DFT results

Calculations on P-3m1 HfTe2(0001) on I4/mmm WSi2(110) with r2SCAN+rVV10 yield a W_sep of 0.861 J/m², a shortest interfacial contact distance of 2.73 Å and a contact potential difference of 0.517 eV.